Simulation summary

[r2SCAN+U] tetragonal V2MnRb2O7 (No. 136): mean Rb Bader volume = 26.2 Å³, mean Mn Bader volume = 12.8 Å³, mean V Bader volume = 7.8 Å³, mean O Bader volume = 18.8 Å³
[r2SCAN+U] orthorhombic CaV2O10P2 (No. 43): mean Ca Bader volume = 12.2 Å³, mean V Bader volume = 7.2 Å³, mean P Bader volume = 2.7 Å³, mean O Bader volume = 13.4 Å³
[r²SCAN] tetragonal Fr3NaO8 (No. 121): mean Fr Bader volume = 40.5 Å³, mean Na Bader volume = 9.0 Å³, mean O Bader volume = 17.5 Å³
[r²SCAN] cubic RhBiS (No. 198): mean Bi Bader volume = 22.4 Å³, mean Rh Bader volume = 17.2 Å³, mean S Bader volume = 19.4 Å³